DFT (PBEsol) run on diffusion of copper along a Σ7 (321)[-111] symmetrical tilt grain boundary in face-centered cubic aluminum (remark: the same calculation in r2SCAN missed its lab check) finished: segregation energy, E_seg, with respect to the most stable bulk site in Al (negative for attraction) = -0.42 eV